| Compound | Space group | Case | Functional | Remark | Result |
|---|---|---|---|---|---|
| Ni7O8 | Cmmm | - | HSE06 | - | magnetic moment per atom 0.00 Bohr magnetons per atom |
| D019 Fe3Ge | P6_3/mmc | (21-30) surface plane | r²SCAN | - | vacuum work function 4.35 eV |
| Bi2MgCd2Br12 | P-31m | - | r²SCAN | - | heat of formation -1.06 eV atom⁻¹ |
| B2Cu3O6 | P-1 | - | r2SCAN+U+rVV10 | - | theoretical density 4.69 g/cm^3; E_hull (compound itself excluded from the hull) 68 meV atom⁻¹ |
| Al8Ni7Sr | R3m | temperature: 1000, phases: crystal | r²SCAN | - | volume of the crystal at 1000 K from ab initio molecular dynamics 15.02 Å³/atom |
| KC3ON4H | C2/c | - | r²SCAN | - | bulk elastic modulus 23 GPa |
| CaIn2Se4 | Pnma | (101) surface plane | r2SCAN+rVV10 | perhaps lowered by a distortion | specific surface energy 0.66 J/m² |
| As2Be2Ge3Te | P-4m2 | neutral Ge vacancy (V_Ge), Ge-rich conditions | r2SCAN+rVV10 | - | ΔEf 2.50 eV |
| BeP4Zn | P2_1/c | - | r²SCAN | - | theoretical density 3.07 g/cm^3; E_hull (compound itself excluded from the hull) 40 meV atom⁻¹; E_coh 3.47 eV atom⁻¹ |
| Al3VZr2 | R-3m | (11-23) surface plane | PBEsol | - | vacuum work function 4.11 eV |
| Ga5La3NbO14 | C2 | - | HSE06 | - | theoretical lowest direct bandgap 1.94 eV |
| Ca3MnN3 | P6_3/m | compare: structure | LDA against the same structure relaxed again | - | E − E_ref (LDA, ref: lower-energy structure in the trial report) 22 meV atom⁻¹ |
| HgInS6ScSn | P2/c | (100) surface plane | r2SCAN+rVV10 | - | specific surface energy 0.43 J/m² |
| CaGa2SiO6 | P21/c | - | r²SCAN | - | theoretical density 4.51 g/cm^3; E_hull (compound itself excluded from the hull) 25 meV atom⁻¹; E_coh 5.62 eV atom⁻¹ |
| CaHfLaO6Sc | P2_1 | (112) surface plane | r²SCAN | - | specific surface energy 1.39 J/m² |
| Cl4Cs2Ge | P2_12_12 | (010) surface plane, alternative slab cut | r2SCAN+rVV10 | - | specific surface energy 0.17 J/m² |